| compound | symmetry | case | theory | remark | engineering shear strain at peak shear stress [%] |
|---|---|---|---|---|---|
| rhodium silicide (RhSi) | P213, cubic | B20 structure, (001)[100] shear, other stresses relaxed | PBEsol | not checked against measurements | 15.8 |
| sodium chloride (NaCl) | Fm-3m, cubic | sheared along [1-10] on (110), cell otherwise free to relax | PBEsol | not checked against measurements; in r2SCAN an instability sets in before the peak | 21 |